Task: estimate the RPBE result for Ag diffusion along the Σ5(310)[001] symmetric tilt GB in bcc Mo (remark: the same calculation in r2SCAN missed its lab check).
Answer: Em(Ag_i) along [001], interstitial or interstitialcy 0.59 eV and Em(Ag_i) along [1-30], interstitial or interstitialcy 0.89 eV